Calculated properties

Compound  Symmetry  Theory  Result
orthorhombic IrFe2Si  Immm  r2SCAN  site moments (Fe) 2.79 μB; site moments (Ir) 0.24 μB; site moments (Si) -0.08 μB
orthorhombic Pt12Co5Fe  Cmmm  r2SCAN  site moments (Fe) 3.43 μB